Calculated properties

crystal & system & method & remark & ¹⁷O quadrupolar coupling constant C_Q [MHz] \\
\hline
amorphous InGaZnO4 of low density (5.53 g/cm³) & O atom (bonded to 1 In, 1 Ga and 2 Zn at 1.91 to 2.41 Å), defect-free, quenched sample 6 & LAK on r²SCAN geometries & such values missed their lab check; a learned potential made the glass & 2.54 \\